We ran HSE06 on r2SCAN geometries on an O atom (bonded to 1 In and 2 Ga; 3.99 Å from the defect) at interstitial H (charge -1; as a hydroxyl; nearest metals Zn at 2.5 Å, Ga at 2.5 Å, Ga at 2.6 Å, Zn at 2.9 Å and Ga at 3.1 Å) in amorphous 1:2:1 indium-gallium-zinc oxide (remark: such values missed their lab check; a learned potential made the glass; it may ionize in a larger cell; metals trap two of the electrons, and in HSE06 such forms are almost never as stable as charge +1; includes a lasting rearrangement of the glass) and found that its ¹⁷O NMR quadrupolar coupling parameter C_Q is -5.00 MHz.
We ran rev-vdW-DF2 on the Sc_Ti defect 4.7 Å beneath the Si-terminated (111) surface of C54-TiSi₂ (cell edges a₀ < b₀ < c₀) (remark: the clean surface is partly reconstructed) and found that its height of the scandium atom over the uppermost atoms of the pristine surface is -4.67 Å, its distance of Sc from the ideal lattice position is 0.02 Å, its Sc–Si NN distance is 2.60 Å, its Sc–Ti NN distance is 3.17 Å, its Bader effective charge of Sc is 1.23 e and its maximum host-atom displacement is 0.09 Å.
We ran harmonic transition-state theory on RPBE//rev-vdW-DF2 on the reaction O2* → 2 O* on Ir(211) precovered with 9.1 O per nm² (1.09 nm² cell) (remark: the layer has a lower arrangement that the search missed; the layer rearranges into a higher form than its reference, and a lower one may exist; the search may have missed a lower arrangement of the layer; any barrier to entering the layer is left out) and found that its log10 of the reactive sticking probability at 300 °C, assuming no blocking by the layer is -5.7.
We ran HSE06 on r2SCAN geometries on an O atom (bonded to 3 Ga; 3.87 Å from the defect) at an O vacancy (charge +2; the missing O was bonded to 4 Ga; nearest metals Ga at 2.0 Å, Ga at 2.1 Å, Ga at 2.3 Å, Ga at 2.4 Å and Ga at 3.6 Å) in amorphous Ga-Zn-O with Ga:Zn = 5:1 (remark: such values missed their lab check; a learned potential made the glass) and found that its ¹⁷O NMR quadrupolar coupling parameter C_Q is 5.98 MHz.